Calculated properties

Task: estimate the r2SCAN result for VWMo2 intermetallic (Fm-3m).
Answer: imaginary part of the interband dielectric function at 3 eV 21 and imaginary part of the interband dielectric function at 5 eV 20